First-principles data

When rhombohedral Ge13C3 (R3m, No. 160) is calculated with PET-MAD-S 1.6 (machine-learned potential), the E_f is 0.43 eV atom⁻¹. We ran r²SCAN on rhombohedral TaMo2N3 (R32, No. 155) and found that its volume per atom is 10.3 Å³ per atom. We ran DFT-LDA on orthorhombic Ga6AlPSb6 (Imm2, No. 44) ((001) plane strained biaxially by -3%) (remark: doubtful: the gap is so narrow that the bands may be crossed or inverted) and found that its calculated direct band gap is 0.141 eV. When C18H10Cl2O2S2 (P-1) (at 2 GPa) is calculated with TASK (remark: doubtful), the hole effective mass (harmonic mean over directions) is 5.603 m0. We ran PET-OMat-S (machine-learned potential) on Zn3STe2 (Imm2) and found that its minimum optical phonon frequency ω_min at the Γ point (imaginary modes negative) is 52.24 1/cm. We ran GGA-PBEsol on orthorhombic HfSnS2Te2 (Imma, No. 74) ((001) plane strained biaxially by -2.4%) and found that its N(E) within ~0.4 eV of EF is 0.321 states/eV per atom, its energy difference ΔE with respect to the unstrained lattice is 6.289 meV atom⁻¹ and its average of the two in-plane principal stresses (tension taken as positive) is -1.685 GPa. We ran GGA-PBEsol on ScFe4Ga (F-43m) (spins tetrahedral) and found that its N(E) within ~0.2 eV of EF is 1.166 states/eV per atom, its largest on-site spin moment is 1.261 Bohr magnetons and its energy relative to the FM-initialized state is 138.8 meV per Fe atom. We ran r²SCAN on orthorhombic Ba4Ga3Pb (Pmm2, No. 25) and found that its volume per atom is 37.2 Å³ per atom.